Computed values

MgZn3O4 [P3m1], ε_biax = -2.4% in the (0001) plane
functional: PBEsol
strain perpendicular to the (0001) plane: 2.420 %

PbGeP2 [P3m1], ε_biax = -2.4% in the (0001) plane
functional: r2SCAN+D3(BJ)
strain perpendicular to the (0001) plane: 0.742 %

Mn5Si3 [P63/mcm], ε_biax = -3% in the (0001) plane
functional: PBEsol
strain perpendicular to the (0001) plane: 2.445 %

Mg2LaTe3F [P-6m2], +1.6% biaxial strain in the (0001) plane
functional: PBEsol
strain perpendicular to the (0001) plane: -1.058 %